Compound	System	Functional	Remark	Result
bilayer of GaSe-type In2SSe (S-In-In-Se from the bottom) in AbbA CbbC stacking	stacking listed bottom to top, anions in uppercase	r2SCAN+rVV10	not checked against measurements	valence band maximum relative to the vacuum above (at 0.19 of the way from Γ to K) -5.977 eV; share of the valence band maximum on layer 1 from the bottom 60 %; share of the valence band maximum on layer 2 from the bottom 40 %; conduction band minimum relative to the vacuum above (at Γ) -4.350 eV; share of the conduction band minimum on layer 1 from the bottom 34 %; share of the conduction band minimum on layer 2 from the bottom 66 %
ZrSSe stacked AbC BaC on a ZrSe$_{2}$ layer, its S side down and Se side up (S-Zr-Se)	anion positions in capital letters, lowest plane first, strained to remove the lattice mismatch	rev-vdW-DF2	not checked against measurements	valence band maximum relative to the vacuum above -5.764 eV; conduction band minimum relative to the vacuum above -5.451 eV
parallel-stacked bilayer MgCl$_{2}$ in the AbC BcA configuration	stacking listed bottom to top, anions in uppercase	r2SCAN+rVV10	not checked against measurements	valence band maximum relative to the vacuum above (at 0.21 of the way from Γ to K) -8.571 eV; share of the valence band maximum on layer 1 from the bottom 50 %; share of the valence band maximum on layer 2 from the bottom 50 %
AA-stacked bilayer 1T-GeI$_{2}$	stacking listed bottom to top, anions in uppercase	rev-vdW-DF2 with spin-orbit coupling	not checked against measurements	valence band maximum relative to the vacuum above (at 0.32 of the way from Γ to M) -5.870 eV; share of the valence band maximum on layer 1 from the bottom 50 %; share of the valence band maximum on layer 2 from the bottom 50 %; conduction band minimum relative to the vacuum above (at Γ) -3.973 eV; share of the conduction band minimum on layer 1 from the bottom 50 %; share of the conduction band minimum on layer 2 from the bottom 50 %
SnSSe stacked AbC BaC on a PtSe$_{2}$ layer, its Se side down and S side up (Se-Sn-S)	anion positions in capital letters, lowest plane first, strained to remove the lattice mismatch	optB86b-vdW	not checked against measurements	valence band maximum relative to the vacuum above -6.061 eV; conduction band minimum relative to the vacuum above -5.548 eV
bilayer of GaSe-type Ga2SSe (Se-Ga-Ga-S from the bottom) on ZrS2 in AbC BaaB stacking	anion positions in capital letters, lowest plane first, strained to remove the lattice mismatch	r2SCAN+rVV10	not checked against measurements	valence band maximum relative to the vacuum above (at 0.21 of the way from Γ to K) -6.288 eV; share of the valence band maximum on layer 1 from the bottom 8 %; share of the valence band maximum on layer 2 from the bottom 92 %; conduction band minimum relative to the vacuum above (at M) -5.515 eV; share of the conduction band minimum on layer 1 from the bottom 99 %; share of the conduction band minimum on layer 2 from the bottom 1 %
bilayer of GaSe-type GaInS2 (S-Ga-In-S from the bottom) on HfSe2 in AbC AccA stacking	anion positions in capital letters, lowest plane first, strained to remove the lattice mismatch	r2SCAN+rVV10	not checked against measurements	valence band maximum relative to the vacuum above (at Γ) -6.225 eV; share of the valence band maximum on layer 1 from the bottom 100 %; share of the valence band maximum on layer 2 from the bottom 0.00 %; conduction band minimum relative to the vacuum above (at M) -5.373 eV; share of the conduction band minimum on layer 1 from the bottom 99 %; share of the conduction band minimum on layer 2 from the bottom 1 %
single quintuple layer of Ga$_{2}$Se$_{2}$Te in the α-In$_{2}$Se$_{3}$ type with Se-Ga-Se-Ga-Te atomic sheets from the bottom	relaxed starting from the polar arrangement, bottom metal 4-fold, top metal 6-fold coordinated	GGA-PBEsol	not checked against measurements; rough, as the gap is nearly or fully closed	valence band maximum relative to the vacuum above -4.953 eV; conduction band minimum relative to the vacuum above -4.953 eV
bilayer of GaSe-type Ga2SSe (S-Ga-Ga-Se from the bottom) on H-MoTe2 in AbA CaaC stacking	anion positions in capital letters, lowest plane first, strained to remove the lattice mismatch	HSE06 on r2SCAN+rVV10 geometries	not checked against measurements	valence band maximum relative to the vacuum above (at K) -5.017 eV; share of the valence band maximum on layer 1 from the bottom 100 %; share of the valence band maximum on layer 2 from the bottom 0.00 %; conduction band minimum relative to the vacuum above (at K) -3.683 eV; share of the conduction band minimum on layer 1 from the bottom 100 %; share of the conduction band minimum on layer 2 from the bottom 0.00 %
ZrSSe stacked AbC AcB on a SnSe$_{2}$ layer, its S side down and Se side up (S-Zr-Se)	anion positions in capital letters, lowest plane first, strained to remove the lattice mismatch	DFT-LDA	not checked against measurements	valence band maximum relative to the vacuum above -6.065 eV; conduction band minimum relative to the vacuum above -5.555 eV
a parallel bilayer of CdI2-type ZnCl2 in AbC BcA stacking	sites lettered from the bottom, anions in capitals	optB86b-vdW	not checked against measurements	valence band maximum relative to the vacuum above -7.897 eV; conduction band minimum relative to the vacuum above -3.556 eV
PtSSe stacked AbC BaC on a PtSe$_{2}$ layer, its Se side down and S side up (Se-Pt-S)	anion positions in capital letters, lowest plane first, strained to remove the lattice mismatch	r2SCAN+rVV10	not checked against measurements	valence band maximum relative to the vacuum above (at 0.24 of the way from Γ to K) -6.284 eV; share of the valence band maximum on layer 1 from the bottom 54 %; share of the valence band maximum on layer 2 from the bottom 46 %; conduction band minimum relative to the vacuum above (at 0.50 of the way from Γ to M) -5.237 eV; share of the conduction band minimum on layer 1 from the bottom 59 %; share of the conduction band minimum on layer 2 from the bottom 41 %
2D Si$_{2}$SeTe (SnS prototype), top Si+Se, bottom Si+Te	structural relaxation initialized in a polar state	DFT-LDA	not checked against measurements; rough, as the gap is nearly or fully closed; another form is lower than the polar one	valence band maximum relative to the vacuum above -3.967 eV; conduction band minimum relative to the vacuum above -3.825 eV
2D Pb$_{2}$SSe (SnS prototype), top Pb+S, bottom Pb+Se	structural relaxation initialized in a polar state	GGA-PBEsol	not checked against measurements; it has no polar well	valence band maximum relative to the vacuum above -4.320 eV